Computed values

formula & case & method & remark & isotropic ¹⁷O hyperfine coupling a [MHz] & axial ¹⁷O hyperfine coupling b (A∥ = a + 2b) [MHz] \\
\hline
α-quartz O2Si & complex of Si-site B and Si-site As, charge +1, spin 1/2, about C1 symmetry, nucleus: O with 1 B at 1.45 Å and 1 Si at 1.65 Å, 2.2 Å from the atom with the most spin & r2SCAN on HSE06 geometries & HSE06, which gave the structure, may spread the hole too far; in a test radical the isotropic part was over 25% off the all-electron value & -46.8 & -60.8 \\